{"formula": "amorphous InGaZnO4", "case": "In atom (with a share of the trapped electrons; neighbours O at 2.12, 2.18, 2.19 and 2.27 Å; nearest metal Ga at 2.69 Å; 5.23 Å from the defect) at interstitial H (charge -1; as a hydroxyl; nearest metals Ga at 2.4 Å, Zn at 2.7 Å, In at 2.7 Å, Ga at 2.9 Å and Ga at 3.0 Å)", "xc": "LAK on r2SCAN geometries", "remark": "such values missed their lab check, which had only other elements; a learned potential made the glass; metals trap two of the electrons, and in HSE06 such forms are almost never as stable as charge +1; includes a lasting rearrangement of the glass", "¹¹⁵In quadrupole coupling C_Q (eQV_zz/h) [MHz]": 224, "EFG asymmetry parameter η": 0.83}